According to DFT-r2SCAN, Pb4La3BiO14 [#5] has a mean Bader charge (Pb) of 2.14 e, a mean Bader charge (La) of 2.20 e, a mean Bader charge (Bi) of 1.96 e and a mean Bader charge (O) of -1.22 e.